amorphous InGaZnO4 of low density (5.53 g/cm³), O atom (bonded to 3 In; to 4 In without the defect; 2.58 Å from the defect) at an O vacancy holding one H (charge -1; as H on metal; the missing O was bonded to 3 In and 1 Ga; nearest metals Zn at 1.4 Å, In at 1.8 Å, In at 2.3 Å, Ga at 3.0 Å and Ga at 3.5 Å) | LAK on r²SCAN geometries (remark: such values missed their lab check; a learned potential made the glass; metals trap two of the electrons, and in HSE06 such forms are almost never as stable as charge +1; includes a lasting rearrangement of the glass) | quadrupole coupling C_Q of ¹⁷O 4.71 MHz
indium-doped 4H-SiC (P6_3mc) containing 1.3×10²¹ cm⁻³ of substitutional In_C (2.78% of that sublattice), neutral dopant in a periodic supercell, hexagonal site with 4 Si neighbors, undoped r2SCAN lattice parameters, 3m site symmetry, without SOC | DFT (r2SCAN) (remark: not checked against measurements; another form is close in energy, and other methods may prefer it) | calculated mean energy of the third-lowest majority-spin impurity band in the gap (above the valence band edge) 1.78 eV | calculated bottom of the third-lowest majority-spin impurity band in the gap (above the valence band edge) 1.41 eV | calculated top of the third-lowest majority-spin impurity band in the gap (above the valence band edge) 2.06 eV | filling of the third-lowest majority-spin impurity band in the gap 86 % | share on In of the third-lowest majority-spin impurity band in the gap 31 % | share on In's neighbors of the third-lowest majority-spin impurity band in the gap 25 %
pristine Ru(0001), reaction RuO4 → RuO3* + O* at a full inhibitor layer of thiophene (bound by thiophene → C4H4S*; 2.5 per nm²), less one molecule per cell,, slab cell with a surface area of 1.57 nm² | r²SCAN+rVV10 (remark: not checked against measurements; an unconfirmed saddle; other bonds change too) | transition-state energy (relative to the separated reactants) -4.37 eV | shift of the transition-state energy by the inhibitor (inhibited less uninhibited surface, each at its best site) 0.89 eV
hydroxylated m-HfO2(-111) slab with 2.3 singly coordinated and 2.3 bridge-bonded OH groups per nm² of surface, Cl atom (in Cl4Mo; bonded to Mo) of the adsorbed product of the step O-H* + MoCl5 → O-MoCl4* + HCl, 0.76 nm⁻² coverage | HSE06 ΔSCF on r²SCAN+rVV10 geometries (remark: its lab check passed, but had no case like this; the product may have lower forms) | core-level Cl 2p3/2 binding energy (from the vacuum level of the adsorbate-free surface, calibrated to one measured line) 203.34 eV
amorphous Si3N4 with 4.3 F and 4.3 NH per nm², reaction F* + RuO4 → RuO4F* (bound by one of its O in the place of that F), 1.16 nm² cell | rev-vdW-DF2//r²SCAN+rVV10 (remark: not checked against measurements; its edge-sharing tetrahedra may be unusually reactive; one patch of a glass that a learned potential made; the slab has a lower form) | reaction energy (from the separated reactants to the adsorbed products) 0.92 eV
regular Si-Si bond with added 2 F near the interface of SiO2 on Si(001) (model 3), at a depth of 1.6 Å in the Si from interface 1 | DFT (r2SCAN) (remark: one site in one model; not checked against measurements) | passivation reaction energy (negative if exothermic) exchanging atoms with F2 molecules (Fermi level at mid-gap of Si) -7.98 eV | passivation reaction energy (negative if exothermic) from 2 HF, releasing H2 (Fermi level at mid-gap of Si) -2.34 eV
a-In-Zn-O (In:Zn = 5:1) containing an F_i defect, at a site where it rests at charge -1 as a fluoride ion, with F bonded to In at 2.16 Å, In at 2.40 Å, In at 2.47 Å, In at 2.50 Å, Fermi level at the conduction band minimum, against ½F2 | DFT (r2SCAN) (remark: a learned potential made the glass; not checked against measurements; one site in one model) | formation energy (charge -1) -2.37 eV
amorphous SiO2 with 4.1 OH per nm², reaction C8H11O2Si* + H2 → C8H12O2Si + H* at a full inhibitor layer of trimethoxy(phenyl)silane (bound by SiPh(OMe)3 + H* → SiC8H11O2* + CH4O; 2.1 per nm²), 1.45 nm² cell, gas at 10 Pa | transition-state theory on r²SCAN+rVV10 (remark: this method missed its lab check on layers' densities and losses; one patch of a glass that a learned potential made; the slab has a lower form) | Arrhenius activation energy of the reaction from the adsorbed state (250 °C) 2.54 eV | log10 of the prefactor of the reaction from the adsorbed state in s⁻¹ (250 °C) 9.1 | log10 of the rate constant of the reaction from the adsorbed state in s⁻¹ (250 °C) -15.4 | log10 of the reverse rate constant in s⁻¹ (250 °C) -0.3 | Arrhenius activation energy of desorption of the gaseous product (250 °C) 0.65 eV | log10 of the prefactor of desorption of the gaseous product in s⁻¹ (250 °C) 18.9
pristine W(110), bis(ethylcyclopentadienyl)ruthenium adsorbed on a full inhibitor layer of butylphosphonic acid (bound by BuPO3H2 → PC4H10O3* + ½ H2; 5.4 per nm²), slab cell with a surface area of 1.48 nm² | optB88-vdW//r²SCAN+rVV10 (remark: not checked against measurements) | molecular adsorption energy (negative if bound) -0.75 eV
gaseous GeH3(NCO), name: (isocyanato)germane | CCSD(T)//ωB97X-D3(BJ) (remark: not checked against measurements) | vertical ionization energy 10.84 eV | adiabatic ionization energy 10.48 eV | adiabatic electron affinity -0.05 eV | anion vertical detachment energy 2.16 eV
gas-phase reaction GeH2Br⁻ → GeH2 + Br⁻ | ωB97M-V//ωB97X-D3(BJ) (remark: not checked against measurements) | dissociation energy at 0 K 1.53 eV
gas-phase reaction GaMe2(NHiPr) → GaMe2(NH2) + propene | CCSD(T)//PBE0-D3(BJ) (remark: not checked against measurements) | reaction enthalpy at 298 K 65.4 kJ/mol
hydroxylated (001) surface of anatase TiO2, carrying 4.7 terminal OH per nm², with 0.8 HCl per nm² adsorbed, A = 1.28 nm² per surface cell | r²SCAN+rVV10 (remark: a rebuilt layer, which a real surface needn't reach) | mean Bader charge (added H bonded to 1 O) 0.60 e | mean H-O bond length (added H bonded to 1 O) 0.966 Å
dissociation of adsorbed CH3I into CH3* and I* on Si-terminated NbSi2(10-12) | harmonic transition-state theory on rev-vdW-DF2 (remark: this method missed its lab check on barriers) | log10 of the forward rate constant in s⁻¹ (200 °C) 6.3 | log10 of the forward rate constant in s⁻¹ (300 °C) 7.4 | log10 of the forward rate constant in s⁻¹ (400 °C) 8.2 | log10 of the backward rate constant in s⁻¹ (300 °C, per site at unit coverages) -7.1 | log10 of the reaction probability per collision from the gas (300 °C) -2.2
reaction MoO2I2(g) + H2(g) → Mo(s) + O2(g) + 2 HI(g) | RPBE//rev-vdW-DF2 (remark: this method missed its lab check, putting depositions too far uphill) | electronic reaction energy 5.55 eV | reaction free energy with each gas at 1 bar (200 °C) 4.83 eV | reaction free energy with each gas at 1 bar (300 °C) 4.70 eV | reaction free energy with each gas at 1 bar (400 °C) 4.57 eV
AlH2(ads) → AlH(ads) + H(ads) on IrAl(110) with mixed Al/Ir termination | harmonic transition-state theory on RPBE//rev-vdW-DF2 (remark: a bond is so stretched that an adsorbate may be little more than its pieces) | log10 of the forward rate constant in s⁻¹ (200 °C) 11.8 | log10 of the forward rate constant in s⁻¹ (300 °C) 12.1 | log10 of the forward rate constant in s⁻¹ (400 °C) 12.2